First-principles data

According to r2SCAN, LiMgPdSb (F4̄3m) (r²SCAN geometry) (remark: the lattice has imaginary phonons at 295 K in one or more functionals) has a product of bulk resistivity and electron mean free path, ρ₀λ, for constant mean free path of 62.6 ×10⁻¹⁶ Ω m². At the HSE06 on r²SCAN geometries level, an In atom (with a share of the trapped electrons; neighbours O at 2.19 and 2.44 Å; nearest metal Zn at 3.35 Å; 2.91 Å from the defect) at an O vacancy holding one H (charge -1; as H on metal; the missing O was bonded to 3 In; nearest metals In at 2.0 Å, In at 2.6 Å, In at 2.9 Å, Zn at 3.1 Å and In at 3.6 Å) in InGaZnO₄ (amorphous, low density, 4.75 g/cm³) (remark: such values missed their lab check, which had only other elements; a learned potential made the glass; metals trap two of the electrons, and in HSE06 such forms are almost never as stable as charge +1) shows a ¹¹⁵In C_Q of -302 MHz and a quadrupolar asymmetry of 0.75. According to RPBE, H diffusing along the Σ11 (113)[11̄0] STGB of fcc Al (remark: the same calculation in r2SCAN missed its lab check) has an energy difference between substitutional H and the most stable state of H there of 0.41 eV and an energy difference between interstitial H and the most stable state of H there of 0.00 eV. At the r²SCAN-D4/SMD//B3LYP-D4 level, the aqueous cleavage of the Si-N bond of Si(OSiH3)(NH2)2-NHSiH3 (a cluster model of silicon oxynitride) by acid hydrolysis with H3O⁺ (3 further explicit waters, etchant at 1 mol/L, associative path) (remark: this method missed its lab check; in ωB97M-V/SMD it lies below a neighboring minimum, so is no barrier from that side) shows a relative free energy of the second transition structure (H transfer) at 25 °C, with the sum of the isolated reactants set to zero of -12.4 kJ/mol and a G(TS3, 2 H transfers) − ΣG(isolated reactants) at 25 °C of -17.0 kJ/mol. According to ωB97M-V/SMD//B3LYP-D4, the first transition state in the aqueous cleavage of the P-O bond of [PH(O)2-OCH2CH3]⁻ by OH⁻ (3 further explicit waters, etchant at 1 mol/L, associative path; at this point: P-O forms) (remark: continuum solvation is poor at so high a charge) has a P(central)–O(leaving) Wiberg index of 0.49, an intrinsic atomic orbital partial charge on the central phosphorus atom of 1.90 e, a q_IAO(leaving O) of -0.73 e and a WBI of the forming P–O bond of 0.34. At the LAK on r²SCAN geometries level, an O atom (bonded to 2 In, 1 Ga and 1 Zn; to 2 In and 1 Ga without the defect; 3.25 Å from the defect) at interstitial H (charge -1; as a hydroxyl; nearest metals In at 2.7 Å, In at 2.7 Å, In at 2.9 Å, In at 3.0 Å and Ga at 3.0 Å) in amorphous multicomponent oxide with In, Ga and Zn cations in a mole ratio of 3:1:1 (remark: such values missed their lab check; a learned potential made the glass; metals trap two of the electrons, and in HSE06 such forms are almost never as stable as charge +1) shows a NQCC C_Q for ¹⁷O of 3.40 MHz. According to PBEsol on rescaled r²SCAN geometries, an isolated [21̄1̄0] wire in vacuum, 0.84 nm in diameter, of niobium disilicide (P6₂22) (18 atoms per unit cell, composition Nb₆Si₁₂) (remark: not checked against measurements; partly reconstructed from the ideal cut) has an excess energy with respect to bulk at 0 K of 0.971 eV/atom and an excess energy per unit nominal surface area at 0 K of 2.24 J/m^2. At the ωB97M-V//ωB97X-D3(BJ) level, the TaClBr + Br⁺ + 2e⁻ channel in the electron ionization of gas-phase TaClBr₂ (remark: not checked against measurements; a ground state's spin is unsure) shows a thermodynamic threshold (T = 0 K) of 15.76 eV. At the LDA on r²SCAN+rVV10 geometries level, wurtzite-type Al₀.₈₆Sc₀.₁₄N in bulk form (ordered alloy with zigzag chains of the rarer cation, stress-free) (remark: not checked against measurements) shows a calculated bandgap energy of 3.35 eV. At the r²SCAN+rVV10 level, a surface Al atom (bonded to 3 O, and to C and Zn of the adsorbate; 0.3 Å above the adsorbate-free surface's top heavy atom) beside intact adsorbed ZnEt2 on clean α-Al₂O₃(0001) surface (θ = 0.73 nm⁻²) (remark: at best metastable, as a reacted form is lower) shows a shortest Al–O bond length of 1.71 Å, a longest Al-O bond distance of 1.72 Å, an Al–C(ads) bond length of 2.31 Å and an Al–Zn(ads) bond length of 2.71 Å. At the r²SCAN+rVV10 level, a wurtzite Al₀.₆₇Sc₀.₃₃N(0001) thin-film capacitor with its top and bottom Pt(111) electrodes shorted together (8 cation planes thick, ordered alloy with zigzag chains of the rarer cation, at +2% biaxial strain, fcc Pt strained to fit the film, abrupt single-domain model, at the interface that the polarization points toward) (remark: not checked against measurements) shows a Sc(film)–Pt(electrode) contacts per unit interface area of 13.9 per nm², a minimum distance between Sc in the film and Pt in the electrode of 2.64 Å and an average Sc–Pt contact length (Sc in the film, Pt in the electrode) of 3.17 Å. According to r²SCAN+rVV10, the etch step (*Si)3SiF + HCl(g) → (*Si)2SiClF + *SiH (HCl breaking the Si-Si back bond) on (111) surface of silicon with every outermost atom terminated by a single fluorine atom (1.15 nm² surface cell) has a dipole change Δμ per cell along the outward surface normal (TS minus starting surface) of 0.18 e Å, a Hirshfeld charge on the reacting Cl atom at the transition state of 0.08 e, a Hirshfeld charge on the reacting H atom at the transition state of 0.02 e and a shift in the cell's outward dipole moment in the adsorbed-product state, referenced to the surface before the step of 0.05 e Å. At the r²SCAN+rVV10 level, a free-standing (110) slab of tetragonal (P42/nmc) HfO₂ with 6 cation layers (hkl for a 3.6 × 3.6 × 5.2 Å cell, ε_biax = -1.5%, bare) (remark: not checked against measurements; it may have no barrier to the lower form; only metastable) shows a mean bond distance from surface O to its 2 nearest-neighbor cations of 2.02 Å, a ⟨q_Bader⟩ of surface O_2c of -1.27 e, a mean bond distance from surface O to its 4 nearest-neighbor cations of 2.22 Å and a ⟨q_Bader⟩ of surface O_4c of -1.33 e. At the transition-state theory on optB88-vdW//r²SCAN+rVV10 level, the reaction [C2H3O2]* + Ta(NMe2)5 → NMe2* + [C2H3O2]Ta(NMe2)4* (Ta(NMe2)5 = pentakis(dimethylamido)tantalum) at a full inhibitor layer of acetic acid (bound by AcOH → C2H3O2* + ½ H2; 7.6 per nm²) on bare Ru(0001) (1.57 nm² cell, gas at 10 Pa) (remark: not checked against measurements; a surface atom is drawn up, over an unknown barrier; from a constrained structure, not a true saddle; the final products' energy is unknown; with estimated vibrations) shows a base-10 logarithm of the per-site net rate in s⁻¹ at 150 °C, assuming no competing reactions of -77.8, a base-10 logarithm of the per-site net rate in s⁻¹ at 250 °C, assuming no competing reactions of -64.2 and a base-10 logarithm of the per-site net rate in s⁻¹ at 350 °C, assuming no competing reactions of -54.8. According to a collision-limit estimate on CCSD(T)//PBE0-D3(BJ), the gas-phase reaction LaCp2(NCO) → LaCp2 + NCO (remark: not checked against measurements; a large T1 diagnostic) has an upper bound on log10(k∞/s⁻¹) at 200 °C of -40.1, an upper bound on log10(k∞/s⁻¹) at 300 °C of -30.0 and an upper bound on log10(k∞/s⁻¹) at 400 °C of -23.0. At the r2SCAN level, W on Al's site in Mo3Al (Pm-3n) (remark: not checked against measurements) shows a defect formation energy relative to the lowest-energy W site at the Mo-rich limit where a native defect becomes spontaneous of 0.00 eV, a defect formation energy relative to the lowest-energy W site at the Al-rich limit where a native defect becomes spontaneous of 2.43 eV and an E_f − E_f,min for W sites at mid-range chemical potentials of 1.05 eV. At the ωB97M-V//ωB97X-D3(BJ) level, the gas-phase dissociation ScCl3⁻ → ScCl2 + Cl⁻ (remark: not checked against measurements; unsure, as CCSD(T) disagrees) shows an energy of dissociation at 0 K of 3.43 eV. At the LAK on r²SCAN geometries level, an H atom (of a hydroxyl; nearest O at 0.974 and 2.10 Å; its O has Zn at 2.16 Å (which has 4 O), In at 2.25 Å (5 O), Zn at 2.26 Å (5 O)) at interstitial H (charge +1; as a hydroxyl; nearest metals Zn at 2.2 Å, Zn at 2.3 Å, In at 2.7 Å, In at 2.8 Å and Zn at 2.9 Å) in amorphous In-Zn oxide (In:Zn = 1:3) (remark: such values missed their lab check, which had only other elements; a learned potential made the glass) shows a ²H quadrupole coupling C_Q (eQV_zz/h) of 0.272 MHz and a quadrupolar asymmetry of 0.06. At the r²SCAN+rVV10 level, nitrogen substituted on the oxygen site at the 180° domain wall on (100) in ferroelectric Pca2_1 HfO₂ (same tetragonal distortion in both domains, no polar-layer offset, q = -1, defect at nonpolar parent coordinates (0.25, 0.75, 0.25), 3-coordinate O site, 51 Å² of DW per defect) (remark: not checked against measurements; the fixed cell favours places midway through a step; uncorrected for its images' field, which can attract the wall) shows a defect-to-DW binding energy (positive means attraction) of 0.071 eV. According to LAK, LaAuSn (P6₃mc) (r²SCAN geometry) (remark: its Fermi surface is small, so slight doping could change this greatly) has an areal ballistic conductance for transport normal to the (0001) plane of 0.0258 ×10¹⁵ S/m², an areal ballistic conductance for transport normal to the (101̄0) plane of 0.0347 ×10¹⁵ S/m², an areal ballistic conductance for transport normal to the (112̄0) plane of 0.0343 ×10¹⁵ S/m² and an areal ballistic conductance for transport normal to the (101̄1) plane of 0.0333 ×10¹⁵ S/m². At the HSE06 level, In/Ta co-doped tetragonal ZrO₂ (P42/nmc) with 12.5% In and 12.5% Ta on the cation sites (relaxed lattice parameters and positions (zero stress), one Zr₂₄In₄Ta₄O₆₄ SQS, no configurational averaging) (remark: not checked against measurements; the tetragonal cell is distorted, and is tetragonal only on average) shows a calculated bandgap energy (counting any defect levels) of 5.57 eV. According to HSE06 on r²SCAN+rVV10 geometries, t-phase HfO₂ (P42/nmc) doped with 6.25% Ta (cation-site basis) and 3.12% N (anion-site basis) (relaxed lattice parameters and positions (zero stress), one Hf₃₀Ta₂O₆₂N₂ SQS, no configurational averaging) (remark: not checked against measurements; the tetragonal cell is distorted, and is tetragonal only on average) has an E_HOMO − E_HOMO(polar Pca2_1 phase), anion-aligned of -0.17 eV and an E_CBM − E_CBM(polar Pca21 phase), aligned at the anions of 0.17 eV. At the optB88-vdW//rev-vdW-DF2 level, WOF₄ on the (110) surface of tungsten (remark: the same calculation in rev-vdW-DF2 missed its lab check) shows an adsorption energy E_ads (negative = bound) of -2.90 eV and a formation energy relative to W(s), HF(g), H₂O(g) and H₂(g) of -5.41 eV. At the optB88-vdW//r²SCAN+rVV10 level, the reaction [C5HF6O2]* + HfCp(NMe2)3 → NMe2* + [C5HF6O2]Hf(C5H5)(NMe2)2 (HfCp(NMe2)3 = (cyclopentadienyl)tris(dimethylamido)hafnium) at a full inhibitor layer of hexafluoroacetylacetone (enol) (bound by Hhfac + NH2* → C5HO2F6* + NH3; 1.7 per nm²) on amorphous Si₃N₄ surface with 4.3 NH₂ nm⁻² and 4.3 NH nm⁻² (1.16 nm² supercell) (remark: not checked against measurements; a higher saddle may lie on the way; its edge-sharing tetrahedra may be unusually reactive; one patch of a glass that a learned potential made; the slab has a lower form) shows an energy of the transition state with respect to the separated reactants of 2.04 eV and an activation barrier from the adsorbed state of 2.96 eV.